Computed values

## anatase TiO2(001) hydroxylated to 4.7 terminal OH groups/nm², N atom (in C11H24HfN3; bonded to 2 C and Hf; N-C 1.44 to 1.45 Å, N-Hf 2.01 Å) of reacted HfCp(NMe2)3 (turned into C11H24HfN3 (with H from the slab, on O)), adsorption density 0.78 nm⁻²
r2SCAN ΔSCF on r2SCAN+rVV10 geometries results
remark: not checked against measurements; the real surface's full reconstruction is left out; other products may be lower
core-level N 1s binding-energy shift relative to N bonded to 2 C and Hf in gaseous HfCp(NMe2)3, a mean over 3 such atoms: -0.17 eV
initial-state contribution to the N 1s core-level binding-energy shift relative to N bonded to 2 C and Hf in gaseous HfCp(NMe2)3, averaged over 3 such atoms: 0.88 eV
final-state (screening) part of the N 1s shift relative to N bonded to 2 C and Hf in gaseous HfCp(NMe2)3, a mean over 3 such atoms: -1.05 eV

## clean (10-10) surface of AlN, N atom (in C2H6N; bonded to 2 C, and to Al of the surface) of reacted HfCp(NMe2)3 (split into C9H17HfN2 (on Al and N) and C2H6N (on Al)), adsorption density 0.59 nm⁻²
r2SCAN ΔSCF on r2SCAN+rVV10 geometries results
remark: not checked against measurements; other products may be lower
core-level N 1s binding-energy shift relative to N bonded to 2 C and Hf in gaseous HfCp(NMe2)3, a mean over 3 such atoms: -0.61 eV
initial-state contribution to the N 1s core-level binding-energy shift relative to N bonded to 2 C and Hf in gaseous HfCp(NMe2)3, averaged over 3 such atoms: 0.11 eV
final-state (screening) part of the N 1s shift relative to N bonded to 2 C and Hf in gaseous HfCp(NMe2)3, a mean over 3 such atoms: -0.72 eV

## dimerized Ge(100) (2×1) fully covered by OH/H pairs, one per dimer, with the OH groups in line along one side of the row, N atom (in C11H24HfN3; bonded to H, 2 C and Hf; donating an H bond to O) of reacted HfCp(NMe2)3 (turned into C11H24HfN3 (with H from the slab, on O)), adsorption density 0.78 nm⁻²
HSE06 ΔSCF on r2SCAN+rVV10 geometries results
remark: not checked against measurements; other products may be lower
core-level N 1s binding-energy shift relative to N bonded to 2 C and Hf in gaseous HfCp(NMe2)3, a mean over 3 such atoms: 1.46 eV

## bare (0001) β-Si3N4, N atom (bonded to 2 C and Ti) of intact adsorbed Ti(NMe2)4, adsorption density 0.67 nm⁻²
PBEsol ΔSCF on r2SCAN+rVV10 geometries results
remark: not checked against measurements; the surface is metastable, as it has a lower form; at best metastable, as a reacted form is lower; less sure, as electrons probably drifted into a level that the hole pulls down
N 1s binding energy minus that of N bonded to 2 C and Ti in gas-phase Ti(NMe2)4: 2.03 eV

## wurtzite GaN [P63mc], Re on Ga's site, charge +4, atom: N with 1 Re at 1.83 Å and 3 Ga at 2.14 Å, 1.8 Å from the defect
HSE06 ΔSCF on r2SCAN geometries results
remark: such values missed their lab check; less sure, as charge may have moved towards the hole
N 1s BE shift vs. pristine crystal: 3.04 eV

## Si3N4 on polar GaN surfaces, N atom (bonded to 2 Si at 1.73 to 1.76 Å and 1 Ga at 1.98 Å; 0.0 Å from the defect's centre; 1.3 Å into the amorphous Si3N4 from the interface at the Ga face (0001) of GaN) at an N dangling bond (backed by two Si and one Ga) (charge +1; 1.3 Å into the amorphous Si3N4 from the interface at the Ga face (0001) of GaN) in a stack
r2SCAN ΔSCF on HSE06 geometries results
remark: atoms' shifts narrowly missed their lab check; one small model of the interface; includes a wider rearrangement of the stack; includes this model's interface dipole
ΔBE(N 1s) vs. the interior average of defect-free GaN: 0.38 eV

## hydroxylated monoclinic HfO2(-111), with 2.3 terminal OH and 2.3 bridging OH per nm², N atom (in C6H18N3Sn; bonded to 2 C and Sn, and to Hf of the surface; one of 2 alike) of the adsorbed product of the step O-H* + Sn(NMe2)4 → O-Sn(NMe2)3* + HNMe2, coverage 0.76 per nm²
r2SCAN ΔSCF on r2SCAN+rVV10 geometries results
remark: not checked against measurements; the product may have lower forms
shift in N 1s binding energy from that of N bonded to 2 C and Sn in tetrakis(dimethylamido)tin(IV) vapour: 0.05 eV
initial-state component of the N 1s chemical shift with respect to N with one Sn and 2 C neighbours in tetrakis(dimethylamido)tin(IV) vapour: 1.32 eV
final-state (screening) part of the N 1s shift relative to N bonded to 2 C and Sn in gaseous Sn(NMe2)4: -1.27 eV

## Si3N4 with an overlayer of SiO2, N atom (bonded to 2 Si at 1.62 to 1.65 Å with an angle of 135°; 3.4 Å from the defect's centre; 2.6 Å into the amorphous Si3N4 from the interface) at a Si dangling bond (backed by two N and one O) with As in place of the Si (charge -1; spin moment 1 μB; 0.1 Å into the amorphous Si3N4 from the interface) in a stack
HSE06 ΔSCF results
remark: atoms' shifts narrowly missed their lab check; one small model of the interface; the mean of any spin-split line
N 1s binding energy shift with respect to the same atom without the defect: -2.52 eV

## W(110) (clean surface), N atom (in NH2; bonded to 2 H, and to 2 W of the surface) of the adsorbed product of the step NH3 → NH2* + H* (NH3 dissociates at a bond to H), adsorption density 0.88 nm⁻²
r2SCAN ΔSCF on r2SCAN+rVV10 geometries results
remark: not checked against measurements; the product may have lower forms
EB(N 1s) + Φ(adsorbate-free surface) − EB(N 1s of N bonded to 3 H in gas-phase NH3): -2.39 eV
nitrogen 1s chemical shift (initial-state part, relative to nitrogen bonded to 3 H in NH3 vapour, after adding the work function of the surface without adsorbates): 1.92 eV
final-state (FS) term of the N 1s CLS (ref. N bound to 3 H in NH3 gas, adsorbate-free surface WF added): -4.31 eV

## bare Ta(110), N atom (in N2; bonded to N, and to 3 Ta of the surface; one of 2 alike) of reacted N2O (split into N2 (on Ta) and O (on Ta)), coverage 0.81 per nm²
r2SCAN ΔSCF on r2SCAN+rVV10 geometries results
remark: not checked against measurements; other products may be lower
N 1s XPS BE shift (ref. N bonded to N in N2O gas, adsorbate-free surface WF added): -5.55 eV
N 1s core-level shift in the initial-state approximation (referenced to N bonded to N in gas-phase N2O, with the pre-adsorption work function added): -0.42 eV
final-state contribution ΔE_final to the N 1s BE shift from N bonded to a neighboring N in gaseous N2O (vacuum-referenced by adding the adsorbate-free surface's work function): -5.13 eV

## bare GaAs(110), N atom (in C6H14N; bonded to 2 C, and to Ga of the surface) of the adsorbed product of the step SiH3(NiPr2) → SiH3* + NiPr2*, coverage 0.74 per nm²
HSE06 ΔSCF on r2SCAN+rVV10 geometries results
remark: not checked against measurements; the product may have lower forms
N 1s XPS chemical shift vs. the N atom bonded to 2 C and Si in the free SiH3(NiPr2) molecule: -1.92 eV

## Ru(0001)-(1×1)-H with H in all fcc hollows, N atom (in C8H23N2Si; bonded to 2 C and Si) of reacted SiH2(NEt2)2 (turned into C8H23N2Si (with H from the slab, on Ru)), adsorption density 0.63 nm⁻²
PBEsol ΔSCF on r2SCAN+rVV10 geometries results
remark: not checked against measurements; other products may be lower
core-level N 1s binding-energy shift (relative to N bonded to 2 C and Si in gaseous SiH2(NEt2)2, after adding the adsorbate-free surface's work function): -0.03 eV